ScInGaN3 in Imm2 by DFT (PBEsol) => lowest optical phonon at the zone centre (negative if imaginary) 113.9 cm⁻¹, mean electronic relative permittivity 6.972, long-wavelength refractive index (mean over directions) 2.640
ScCu2InO4 in P2/m by DFT (PBE) (remark: doubtful) => hole mass (harmonic mean over directions) 3.567 m_e
YScAlN3 in C2/m, at 1.5 GPa by DFT (PBE) => hole mass (harmonic mean over directions) 0.409 m_e
Hf2ZrO6 in P-3m1, at the lattice parameters of Hf2TiO6 by DFT (PBEsol) => hole mass (harmonic mean over directions) 0.698 m_e
InNaO in P4/mmm, (001) biaxial strain, ε = +2% by rev-vdW-DF2 => density of states within about 0.2 eV of the Fermi level 0.227 states/eV per atom, mean Fermi velocity 5.367 10⁵ m/s, energy relative to the unstrained cell 3.566 meV/atom, mean in-plane stress, positive in tension 1.596 GPa
FeRh2Ni in P-6m2, at the lattice parameters of FeCo2Ni by DFT (PBE) => magnetic moment 0.41 μB/atom
Li2CdSnS4 in Pmn21, (001) biaxial strain, ε = +2.4% by rev-vdW-DF2 => theoretical smallest direct gap 1.796 eV [expt.: unstrained Li2CdSnS4 (orthorhombic, Pmn21): band gap 3.26 eV]
Ti4Ni4GeSi3 in Pm, under 16 GPa pressure by DFT (PBEsol) => theoretical band gap 0.00 eV
ReSSe, 2D sheet by DFT (PBEsol) (remark: doubtful) => work function 4.07 eV
BaHgO2 in R-3m, under uniaxial strain of +1.6% in the [1-100] direction by DFT (PBE) => energy relative to the unstrained cell 0.719 meV/atom, uniaxial stress, positive in tension 0.672 GPa
Eu3Cu3Bi4 in I-43d by PBE+U => magnetic moment 0.00 μB/atom
BaB6 in Pm-3m, (110) biaxial strain, ε = -1.2% by DFT (PBEsol) => lowest optical phonon at the zone centre (negative if imaginary) 182.9 cm⁻¹
double perovskite MgBa2TeO6 by GW (G0W0 from PBE) => theoretical band gap 4.23 eV
InAlN2 in P3m1, under uniaxial strain of +1.5% in the [0001] direction by DFT (PBEsol) => volume 13.0 Å³/atom
AuCu3Sn4 in P2/m by SevenNet-0 (machine-learned potential) => bulk modulus 81 GPa
CoNi2Fe3 in P3m1 by DFT (PBEsol) => volume 10.9 Å³/atom